Crystal & Symmetry & Theory & Remark & Calculated energy band gap [eV] & experimental value \\
\hline
TaPt$_{2}$ & Cmcm & DFT-PBE & - & 0.00 & - \\
chalcopyrite lithium selenoindate & - & DFT-HSE06 & - & 2.57 & LiInSe2 (Pna21): band gap 2.86 eV \\
Cs3Ag(CN)2 & P-3m1 & DFT-HSE06 & - & 2.56 & - \\
Cs5SeI3 & P63/mcm & DFT-HSE06 & - & 2.21 & - \\
MnCr$_{2}$TiS$_{6}$ & R3 & DFT-r2SCAN & - & 0.39 & - \\
Sr3Mg2Cu2P4 & P-3m1 & DFT-HSE06 & - & 0.98 & - \\
manganese metatitanate-I & - & DFT-HSE06 & - & 3.70 & - \\
RbTlTe$_{2}$ & I$\bar{4}$ & DFT-HSE06 & - & 0.62 & - \\
TlTbS2 & R-3m & DFT-HSE06 & 4f levels left out & 2.03 & - \\
LiBaP$_{7}$ & P$\bar{1}$ & DFT-HSE06 & - & 2.66 & - \\
Cu$_{3}$BS$_{3}$ & Cmc2$_{1}$ & r²SCANh & - & 2.03 & - \\
O'3-sodium nickel dioxide & C2/m & DFT-HSE06 & - & 2.09 & - \\
Bi$_{2}$SeS$_{2}$ & P3m1 & DFT-HSE06 & - & 1.21 & - \\
NaSbSe2 & C2/c & DFT-HSE06 & - & 1.07 & NaSbSe2 (Fm-3m): band gap 1.3 eV (298 K, approximate) \\
NaPd$_{2}$H$_{2}$ & R$\bar{3}$m & DFT-r2SCAN & - & 0.00 & - \\
Li4Fe6O11 & C2 & DFT-HSE06 & - & 4.28 & - \\
LaSnSbO6 & P312 & DFT-HSE06 & - & 5.04 & - \\
LaRhSi & P2$_{1}$3 & DFT-HSE06 & - & 0.00 & band gap 0 eV (cubic, a metal, no gap) \\
BaAuBi & P6$_{3}$/mmc & r²SCAN+rVV10 & - & 0.00 & - \\
CaCd$_{2}$In$_{2}$P$_{4}$ & P$\bar{3}$m1 & DFT-HSE06 & - & 0.23 & - \\
ZnFeO$_{2}$ & P$\bar{4}$m2 & r²SCAN+U & - & 0.25 & - \\
Cs2BaBr4 & I-42d & DFT-r2SCAN & - & 4.92 & - \\
NaNi$_{2}$Se$_{2}$ & I4/mmm & DFT-r2SCAN & - & 0.00 & - \\
TlFe(CO$_{3}$)$_{2}$ & R$\bar{3}$c & DFT-r2SCAN & - & 1.73 & - \\
Ca$_{3}$Mg$_{5}$Si$_{4}$ & Pm & DFT-HSE06 & - & 0.00 & - \\
KBH4 & F-43m & DD-r²SCANH & - & 10.13 & - \\
BaMg$_{5}$As$_{4}$ & I$\bar{4}$m2 & HSEsol & - & 1.62 & - \\
YMnGa & P4/nmm & DFT-PBE & - & 0.00 & - \\
ThMn$_{2}$Si$_{2}$ & I4/mmm & DFT-HSE06 & - & 0.00 & - \\
Na$_{3}$Ni$_{3}$SnO$_{8}$ & C2/m & r²SCAN+U & - & 0.53 & - \\
zirconium nickel stannide half-Heusler & - & DFT-HSE06 & - & 0.58 & band gap 0.66 eV (half-Heusler, single crystal, ARPES) \\
chalcopyrite zinc tin antimonide & - & DFT-HSE06 & - & 0.49 & band gap 0.4 eV (chalcopyrite) \\